First-principles data

- C32H40N2O4 (P1): r²SCAN+rVV10 number of electrons in occupied 2p states per C atom 2.9, band center ε_2p − E_VBM of occupied C states -4.47 eV, number of electrons in occupied 1s states per H atom 0.7, band center ε_1s − E_VBM of occupied H states -5.07 eV, number of electrons in occupied 2p states per O atom 4.7, band center ε_2p − E_VBM of occupied O states -4.30 eV
- CaLaZn10 (Pmmm): r²SCAN number of electrons in occupied 5d states per La atom 3.2, occupied La 5d band center relative to the Fermi level -2.07 eV, number of electrons in occupied 4f states per La atom 0.2, occupied La 4f band center relative to the Fermi level -1.59 eV, number of electrons in occupied 3d states per Zn atom 10, occupied Zn 3d band center relative to the Fermi level -7.61 eV
- W3(PO4)2(P2O7)3 (P-3c1): r²SCAN+rVV10 number of electrons in occupied 5d states per W atom 3.1, band center ε_5d − E_VBM of occupied W states -6.10 eV, number of electrons in occupied 3p states per P atom 1.1, band center ε_3p − E_VBM of occupied P states -5.61 eV, number of electrons in occupied 2p states per O atom 4.9, band center ε_2p − E_VBM of occupied O states -3.57 eV
- LaCuGa2 (Cmcm): r²SCAN number of electrons in occupied 4s states per Ga atom 1.1, occupied Ga 4s band center relative to the Fermi level -6.45 eV, number of electrons in occupied 4p states per Ga atom 2.1, occupied Ga 4p band center relative to the Fermi level -2.69 eV
- Ca6Zn16N (Im-3m): r²SCAN number of electrons in occupied 3d states per Zn atom 10, occupied Zn 3d band center relative to the Fermi level -7.56 eV, number of electrons in occupied 2p states per N atom 4.9, occupied N 2p band center relative to the Fermi level -2.41 eV
- SbTeSe3 (P21/m): r²SCAN+rVV10 number of electrons in occupied 5s states per Sb atom 1.8, occupied Sb 5s band center relative to the Fermi level -9.03 eV, number of electrons in occupied 5p states per Sb atom 2.5, number of electrons in occupied 5s states per Te atom 1.9, occupied Te 5s band center relative to the Fermi level -11.58 eV, number of electrons in occupied 5p states per Te atom 3.6
- CaLaBiO (P4/nmm): r²SCAN+rVV10 number of electrons in occupied 6p states per Bi atom 4.4, occupied Bi 6p band center relative to the Fermi level -1.19 eV, number of electrons in occupied 2p states per O atom 4.8, occupied O 2p band center relative to the Fermi level -4.38 eV
- Hf4InGaC2 (P-6m2): r²SCAN number of electrons in occupied 5d states per Hf atom 2.9, occupied Hf 5d band center relative to the Fermi level -2.78 eV, number of electrons in occupied 5s states per In atom 1.1, occupied In 5s band center relative to the Fermi level -5.45 eV, number of electrons in occupied 5p states per In atom 2.3, occupied In 5p band center relative to the Fermi level -2.61 eV
- Ba2Ag3Sn (Fmmm): r²SCAN number of electrons in occupied 5p states per Ba atom 6.0, occupied Ba 5p band center relative to the Fermi level -13.90 eV, number of electrons in occupied 4d states per Ag atom 9.9, occupied Ag 4d band center relative to the Fermi level -4.69 eV, number of electrons in occupied 5s states per Sn atom 1.7, occupied Sn 5s band center relative to the Fermi level -6.90 eV
- AgPb2Cl5 (C2/c): r²SCAN+rVV10 number of electrons in occupied 4d states per Ag atom 9.9, band center ε_4d − E_VBM of occupied Ag states -2.22 eV, number of electrons in occupied 6s states per Pb atom 2.0, band center ε_6s − E_VBM of occupied Pb states -7.15 eV, number of electrons in occupied 6p states per Pb atom 1.2, number of electrons in occupied 3p states per Cl atom 5.5
- C12H9FOS2 (P2_1): r²SCAN+rVV10 number of electrons in occupied 2p states per C atom 2.8, band center ε_2p − E_VBM of occupied C states -5.18 eV, number of electrons in occupied 1s states per H atom 0.7, band center ε_1s − E_VBM of occupied H states -6.11 eV, number of electrons in occupied 2p states per O atom 4.6, band center ε_2p − E_VBM of occupied O states -3.50 eV
- C5H8N2O5 (P-1): r²SCAN+rVV10 number of electrons in occupied 2p states per C atom 2.1, band center ε_2p − E_VBM of occupied C states -5.42 eV, number of electrons in occupied 1s states per H atom 0.5, band center ε_1s − E_VBM of occupied H states -6.38 eV, number of electrons in occupied 2p states per O atom 4.7, band center ε_2p − E_VBM of occupied O states -3.63 eV
- GeTa2O6 (Cc): r²SCAN number of electrons in occupied 4s states per Ge atom 1.6, band center ε_4s − E_VBM of occupied Ge states -4.15 eV, number of electrons in occupied 4p states per Ge atom 1.1, band center ε_4p − E_VBM of occupied Ge states -3.17 eV, number of electrons in occupied 5d states per Ta atom 2.3, band center ε_5d − E_VBM of occupied Ta states -4.85 eV
- Pd2IrSe2 (Ibam): r²SCAN number of electrons in occupied 4d states per Pd atom 9.2, occupied Pd 4d band center relative to the Fermi level -2.89 eV, number of electrons in occupied 5d states per Ir atom 7.9, occupied Ir 5d band center relative to the Fermi level -3.76 eV, number of electrons in occupied 4p states per Se atom 4.2, occupied Se 4p band center relative to the Fermi level -5.38 eV
- PdPtAgB (R3m): r²SCAN number of electrons in occupied 2p states per B atom 2.4, occupied B 2p band center relative to the Fermi level -5.45 eV
- Y3FeIn3Ge2 (P-62m): r²SCAN number of electrons in occupied 5p states per In atom 2.2, occupied In 5p band center relative to the Fermi level -3.27 eV, number of electrons in occupied 4s states per Ge atom 1.3, occupied Ge 4s band center relative to the Fermi level -8.84 eV, number of electrons in occupied 4p states per Ge atom 3.1, occupied Ge 4p band center relative to the Fermi level -2.77 eV